Task: estimate the rev-vdW-DF2 result for an ordered monolayer of the carboxylic acid C7HF5O2 (R-COOH → RCOO* + H*, R = pentafluorophenyl, H* on a surface anion) on adsorbate-free monoclinic ZrO2(-111) surface (molecular coverage 3.38 nm⁻², 3 per periodic cell) (remark: not checked against measurements).
Answer: average reaction energy per adsorbate (uncoated surface and gas as reference, negative = favourable) -2.63 eV and grafting energy per unit area from the vapour onto the ungrafted surface (negative = favourable) -8.9 eV/nm²

Q: What does optB88-vdW on rev-vdW-DF2 geometries give for an ordered monolayer of the carboxylic acid C3H6O2 (R-COOH → RCOO* + ½ H2, R = ethyl) on bare Ir(111) (5.24 molecules per nm², 1 per cell) (remark: not checked against measurements; a thicker slab probably binds a little more strongly)?
A: The average reaction energy per adsorbate (uncoated surface and gas as reference, negative = favourable) is -1.08 eV.

Q: What does BEEF-vdW on rev-vdW-DF2 geometries give for an ordered monolayer of the carboxylic acid C13H10O2 (R-COOH → RCOO* + ½ H2, R = biphenyl-4-yl) on uncoated RuAl(110) substrate (molecular coverage 3.99 nm⁻², 2 per periodic cell) (remark: not checked against measurements; r2SCAN+rVV10's magnetism here may be an artefact)?
A: The average reaction energy per adsorbate (uncoated surface and gas as reference, negative = favourable) is -1.65 eV and the work function Φ of the uncoated substrate is 4.91 eV.

Task: estimate the r2SCAN+rVV10 on rev-vdW-DF2 geometries result for an ordered monolayer of the phosphonic acid C12H24F3O3P (R-PO(OH)2 → RPO3H* + ½ H2, R = 12,12,12-trifluorododecyl) on pristine Al(111) (molecular coverage 3.63 nm⁻², 1 per periodic cell) (remark: not checked against measurements; a thicker slab binds a little more weakly).
Answer: average reaction energy per adsorbate (uncoated surface and gas as reference, negative = favourable) -3.49 eV

Q: What does optB88-vdW on rev-vdW-DF2 geometries give for an ordered monolayer of the thiol C18H38S (R-SH → RS* + H*, R = octadecyl, H* on a surface anion) on uncoated RuO2(110) substrate (molecular coverage 5.1 nm⁻², 2 per periodic cell) (remark: not checked against measurements; r2SCAN+rVV10's magnetism here may be an artefact; without spin, though the layer may be magnetic)?
A: The average reaction energy per adsorbate (uncoated surface and gas as reference, negative = favourable) is -3.84 eV.

Task: estimate the optB88-vdW on rev-vdW-DF2 geometries result for an ordered monolayer of the phosphonic acid C11H25O3P (R-PO(OH)2 → RPO3H* + H*, R = undecyl, H* on a surface anion) on uncoated AlN(10-10) substrate (molecular coverage 3.24 nm⁻², 1 per periodic cell) (remark: not checked against measurements; protons moved, so the layer isn't quite the equation's product).
Answer: average reaction energy per adsorbate (uncoated surface and gas as reference, negative = favourable) -7.83 eV

Task: estimate the BEEF-vdW on rev-vdW-DF2 geometries result for an ordered monolayer of the alcohol C4H10O (R-OH → RO* + H*, R = butyl, H* on a surface anion) on bare tetragonal SrTiO3(001), TiO2-ended (molecular coverage 4.95 nm⁻², 3 per periodic cell) (remark: not checked against measurements; protons moved, so the layer isn't quite the equation's product).
Answer: average reaction energy per adsorbate (uncoated surface and gas as reference, negative = favourable) -1.30 eV

Q: What does r2SCAN+rVV10 on rev-vdW-DF2 geometries give for an ordered monolayer of the silanetriol C11H27NO3Si (O-H* + R-Si(OH)3 → O-Si(OH)2R* + H2O, R = 11-aminoundecyl) on hydroxylated α-Al2O3(0001), with 15.3 bridging OH per nm² (5.11 molecules per nm², 1 per cell) (remark: not checked against measurements; the silanes aren't cross-linked)?
A: The average reaction energy per adsorbate (uncoated surface and gas as reference, negative = favourable) is -0.92 eV.

Task: estimate the rev-vdW-DF2 result for an ordered monolayer of the alkyne C6H10 (R-C≡CH → RCC* + ½ H2, R = butyl) on bare Ta(110) (4.35 molecules per nm², 1 per cell) (remark: not checked against measurements).
Answer: average reaction energy per adsorbate (uncoated surface and gas as reference, negative = favourable) -4.23 eV, grafting energy per unit area from the vapour onto the ungrafted surface (negative = favourable) -18.4 eV/nm² and work function Φ of the uncoated substrate 5.03 eV

Q: What does BEEF-vdW on rev-vdW-DF2 geometries give for an ordered monolayer of the phosphonic acid C12H11O3P (R-PO(OH)2 → RPO3H* + ½ H2, R = biphenyl-4-yl) on pristine Rh(111) (molecular coverage 4.6 nm⁻², 2 per periodic cell) (remark: not checked against measurements)?
A: The average reaction energy per adsorbate (uncoated surface and gas as reference, negative = favourable) is -1.17 eV and the work function Φ of the uncoated substrate is 5.36 eV.

Q: What does r2SCAN+rVV10 on rev-vdW-DF2 geometries give for an ordered monolayer of the carboxylic acid C7HF5O2 (R-COOH → RCOO* + H*, R = pentafluorophenyl, H* on a surface anion) on bare SnO2(110) in the rutile structure (molecular coverage 3.11 nm⁻², 2 per periodic cell) (remark: not checked against measurements; sensitive to the slab's thickness)?
A: The average reaction energy per adsorbate (uncoated surface and gas as reference, negative = favourable) is -3.08 eV.

Task: estimate the r2SCAN+rVV10 on rev-vdW-DF2 geometries result for an ordered monolayer of the phosphonic acid C18H39O3P (R-PO(OH)2 → RPO3H* + ½ H2, R = octadecyl) on pristine Cu(110) (molecular coverage 4.46 nm⁻², 2 per periodic cell) (remark: not checked against measurements; a thicker slab binds a little more weakly).
Answer: average reaction energy per adsorbate (uncoated surface and gas as reference, negative = favourable) -3.87 eV

Task: estimate the BEEF-vdW on rev-vdW-DF2 geometries result for an ordered monolayer of the alcohol C4H10O (R-OH → RO* + ½ H2, R = butyl) on pristine Mo(110) (molecular coverage 3.58 nm⁻², 1 per periodic cell) (remark: not checked against measurements).
Answer: average reaction energy per adsorbate (uncoated surface and gas as reference, negative = favourable) -1.65 eV and work function Φ of the uncoated substrate 4.79 eV

Q: What does rev-vdW-DF2 give for an ordered monolayer of the alcohol C8H18O (R-OH → RO* + H*, R = octyl, H* on a surface anion) on bare GaN(10-10) (3.04 molecules per nm², 1 per cell) (remark: not checked against measurements)?
A: The average reaction energy per adsorbate (uncoated surface and gas as reference, negative = favourable) is -3.02 eV and the grafting energy per unit area from the vapour onto the ungrafted surface (negative = favourable) is -9.2 eV/nm².

Task: estimate the BEEF-vdW on rev-vdW-DF2 geometries result for an ordered monolayer of the alcohol C8H18O (R-OH → RO* + H*, R = octyl, H* on a surface anion) on adsorbate-free wurtzite-structure ZnO(10-10) (molecular coverage 2.98 nm⁻², 1 per periodic cell) (remark: not checked against measurements).
Answer: average reaction energy per adsorbate (uncoated surface and gas as reference, negative = favourable) -1.58 eV

Task: estimate the BEEF-vdW on rev-vdW-DF2 geometries result for an ordered monolayer of the alcohol C8H18O (R-OH → RO* + ½ H2, R = octyl) on uncoated TiN(100) substrate (molecular coverage 3.74 nm⁻², 1 per periodic cell) (remark: not checked against measurements).
Answer: average reaction energy per adsorbate (uncoated surface and gas as reference, negative = favourable) -1.63 eV and work function Φ of the uncoated substrate 3.15 eV

Task: estimate the BEEF-vdW on rev-vdW-DF2 geometries result for an ordered monolayer of the carboxylic acid C12H25NO2 (R-COOH → RCOO* + ½ H2, R = 11-aminoundecyl) on pristine Co(0001) (molecular coverage 4.76 nm⁻², 1 per periodic cell) (remark: not checked against measurements).
Answer: average reaction energy per adsorbate (uncoated surface and gas as reference, negative = favourable) -1.55 eV and work function Φ of the uncoated substrate 5.14 eV

Q: What does BEEF-vdW on rev-vdW-DF2 geometries give for an ordered monolayer of the phosphonic acid C4H11O3P (R-PO(OH)2 → RPO3H* + ½ H2, R = butyl) on bare Re(0001) (4.36 molecules per nm², 2 per cell) (remark: not checked against measurements)?
A: The average reaction energy per adsorbate (uncoated surface and gas as reference, negative = favourable) is -1.90 eV and the work function Φ of the uncoated substrate is 5.23 eV.

Q: What does BEEF-vdW on rev-vdW-DF2 geometries give for an ordered monolayer of the sulfonic acid C8H18O3S (R-SO3H → RSO3* + ½ H2, R = octyl) on pristine Pt(111) (molecular coverage 5 nm⁻², 1 per periodic cell) (remark: not checked against measurements; includes a rearrangement of the surface)?
A: The average reaction energy per adsorbate (uncoated surface and gas as reference, negative = favourable) is -0.37 eV.

Task: estimate the rev-vdW-DF2 result for an ordered monolayer of the phosphonic acid C8H19O3P (R-PO(OH)2 → RPO3H* + H*, R = octyl, H* on a surface anion) on bare β-Ga2O3(010) (1.46 molecules per nm², 1 per cell) (remark: not checked against measurements; the uncoated surface has a lower, rebuilt form; protons moved, so the layer isn't quite the equation's product).
Answer: average reaction energy per adsorbate (uncoated surface and gas as reference, negative = favourable) -4.99 eV and grafting energy per unit area from the vapour onto the ungrafted surface (negative = favourable) -7.3 eV/nm²

Task: estimate the rev-vdW-DF2 result for an ordered monolayer of the phosphonic acid C4H11O3P (R-PO(OH)2 → RPO3H* + ½ H2, R = butyl) on pristine Ru(10-10) (molecular coverage 3.49 nm⁻², 2 per periodic cell) (remark: not checked against measurements).
Answer: average reaction energy per adsorbate (uncoated surface and gas as reference, negative = favourable) -2.59 eV, grafting energy per unit area from the vapour onto the ungrafted surface (negative = favourable) -9.1 eV/nm² and work function Φ of the uncoated substrate 5.04 eV

Task: estimate the optB88-vdW on rev-vdW-DF2 geometries result for an ordered monolayer of the carboxylic acid C9H18O2 (R-COOH → RCOO* + H*, R = octyl, H* on a surface anion) on bare GeO2(110) in the rutile structure (molecular coverage 2.8 nm⁻², 1 per periodic cell) (remark: not checked against measurements; sensitive to the slab's thickness).
Answer: average reaction energy per adsorbate (uncoated surface and gas as reference, negative = favourable) -2.86 eV

Task: estimate the BEEF-vdW on rev-vdW-DF2 geometries result for an ordered monolayer of C6H6O (R-OH → RO* + ½ H2, R = phenyl) on uncoated NiAl(110) substrate (molecular coverage 4.33 nm⁻², 2 per periodic cell) (remark: not checked against measurements).
Answer: average reaction energy per adsorbate (uncoated surface and gas as reference, negative = favourable) -0.96 eV and work function Φ of the uncoated substrate 4.89 eV

Task: estimate the optB88-vdW on rev-vdW-DF2 geometries result for an ordered monolayer of the thiol C6H5F9S (R-SH → RS* + H*, R = 1H,1H,2H,2H-perfluorohexyl, H* on a surface anion) on adsorbate-free monoclinic HfO2(001) surface (molecular coverage 3.79 nm⁻², 1 per periodic cell) (remark: not checked against measurements; the surface may rebuild to a lower form).
Answer: average reaction energy per adsorbate (uncoated surface and gas as reference, negative = favourable) -2.24 eV

Task: estimate the optB88-vdW on rev-vdW-DF2 geometries result for an ordered monolayer of the phosphonic acid C12H27O3P (R-PO(OH)2 → RPO3H* + ½ H2, R = dodecyl) on pristine Ni(111) (molecular coverage 3.85 nm⁻², 1 per periodic cell) (remark: not checked against measurements).
Answer: average reaction energy per adsorbate (uncoated surface and gas as reference, negative = favourable) -2.85 eV

Task: estimate the BEEF-vdW on rev-vdW-DF2 geometries result for an ordered monolayer of the thiol C6H6S (R-SH → RS* + H*, R = phenyl, H* on a surface anion) on adsorbate-free hexagonal-phase La2O3(0001) (molecular coverage 3.74 nm⁻², 2 per periodic cell) (remark: not checked against measurements; includes a rearrangement of the surface).
Answer: average reaction energy per adsorbate (uncoated surface and gas as reference, negative = favourable) -1.42 eV

Task: estimate the r2SCAN+rVV10 on rev-vdW-DF2 geometries result for an ordered monolayer of the sulfonic acid C8H18O3S (R-SO3H → RSO3* + ½ H2, R = octyl) on pristine Ag(111) (molecular coverage 4.63 nm⁻², 1 per periodic cell) (remark: not checked against measurements).
Answer: average reaction energy per adsorbate (uncoated surface and gas as reference, negative = favourable) -1.74 eV and work function Φ of the uncoated substrate 4.53 eV